compound	symmetry	case	functional	remark	result
Na on Nb's site in amorphous NbN	-	mean over sites	r2SCAN	a learned potential made the glass	Bader effective charge of Na, positive for electron loss 0.81 e; atoms-in-molecules (AIM) volume of Na 6.6 Å3; local magnetic moment of Na 0 μ_B; d_min(Na–X), X = any neighbouring atom 2.23 angstrom
an extra Na atom in amorphous Mo2C	-	relaxed from the largest voids, mean over sites	r2SCAN	a learned potential made the glass	Na Bader charge at the local minimum 0.75 e; Na Bader volume at the local minimum 6.5 Å3; μ(Na) at the equilibrium site 0 μ_B; d_min(Na–X) at rest, X = any neighbouring atom 2.27 angstrom
Na adatom on free-standing 1H-MoSe2 monolayer with a MoSe_6 vacancy, one Mo removed with all six nearest Se	-	where it lands	r2SCAN+rVV10	-	Bader effective charge of Na, positive for electron loss 0.86 e; Hirshfeld moment on Na 0.00 μ_B; total spin magnetic moment 1 μ_B; shortest Na–Se interatomic distance 3.24 angstrom; shortest Na–Mo interatomic distance 3.64 angstrom
RhAl	Pm-3m	Na migration by the vacancy mechanism, on Rh's site, paired with a vacancy of Rh	r2SCAN	-	QTAIM charge of Na in the ground-state configuration 0.73 e; Na magnetic moment in the lowest-energy configuration 0 μ_B; ΔV_rel (ground state) 2.0 Å3; shortest Na–Al interatomic distance in the most stable configuration 2.65 angstrom; shortest Na–Rh interatomic distance in the most stable configuration 2.97 angstrom
Ta4N5	I4/m, no. 87	sodium substitutional on tantalum	r2SCAN	-	QTAIM atomic charge q(Na) 0.82 e; magnetic moment on the Na atom 0 μ_B; relaxation volume 1.7 Å3; d_min(Na-N) 2.17 angstrom
CaF2	Fm-3m, no. 225	sodium substitutional on calcium next to interstitial fluorine, charge 0, atom: Na with 8 F at 2.18 to 2.81 Å, part of the defect	r2SCAN	-	ground-state Bader charge of Na 0.90 e
interstitial Na in amorphous Ti47N33O20	-	relaxed from the largest voids, mean over sites	r2SCAN	a learned potential made the glass	Na Bader charge at the local minimum 0.83 e; Na Bader volume at the local minimum 7.0 Å3; μ(Na) at the equilibrium site 0 μ_B; d_min(Na–X) at rest, X = any neighbouring atom 2.18 angstrom